Sc6PtCu5 (Cmmm), (010) slab, 20.5 Å film by rMS-RPBEl -> density of states within about 0.2 eV of the Fermi level 0.727 states/eV per atom
RaSr2S3 (P-3m1) by r2SCAN-L -> mean electron mass 0.46 electron masses
Ta2Nb5 (R-3m) by HSE (remark: doubtful: it includes the strain energy of another functional's geometry) -> energy of formation 0.00 eV per atom
Nb2VMo (Fm-3m), neutral niobium-on-molybdenum antisite defect, 32-atom cell, from the pure elements by SevenNet-0 (machine-learned potential) -> defect formation energy 0.47 eV
Mg3Pb5S7Se (Cm) by M11 -> calculated widest gap near the Fermi level 4.863 eV, calculated gap between filled and empty levels 4.863 eV
YScN2 (C2), phosphorus substitutional on nitrogen (site 1 of 3), 1 in 24 by rev-vdW-DF2 (remark: doubtful: it includes the strain energy of another functional's geometry) -> substitution energy 2.65 eV
Cd2HgSe2Te (Cm), neutral Te vacancy, 36-atom cell, from the pure elements by r2SCAN+D4 -> defect formation energy 1.93 eV
TiNbMo5 (Fmm2) by HSE -> density of states within about 0.4 eV of the Fermi level 0.631 states/eV per atom
In3Al4N7 (Imm2), neutral N vacancy (next to 3 Al and 1 In), 28-atom cell by r²SCAN (remark: doubtful) -> net spin moment of the cell 0.375 μB, largest spin moment on one atom 0.014 μB
PtNi3 (R-3m), (10-10) slab, 6.0 Å film by PET-OMat-S (machine-learned potential) -> surface energy 2.10 J/m²
Hf5TiC2N4 (P-3m1), neutral hafnium vacancy defect (site 3 of 3), 36-atom cell by HSE -> density of states within about 0.4 eV of the Fermi level 0.196 states/eV per atom
HfS2, Te substituting for S in a sheet, 1 in 24 by HSE -> ionization potential 6.79 eV
Sc2SiSe (R-3m), (10-10) surface, 10.9 Å film by LDA (remark: doubtful: it includes the strain energy of another functional's geometry) -> surface energy 1.77 J/m²
NbVC (C2/m), neutral vanadium-on-niobium antisite defect, 36-atom cell, from the pure elements by MACE-MPA-0 (machine-learned potential) -> defect formation energy 0.05 eV
Zr2Ni4GaSb (P-3m1), (10-10) slab, 10.7 Å film by r²SCAN -> density of states within about 0.2 eV of the Fermi level 0.678 states/eV per atom
ZrSnPtS6 (Cm), two-dimensional structure, 1 layer by optB88-vdW -> calculated band gap 1.28 eV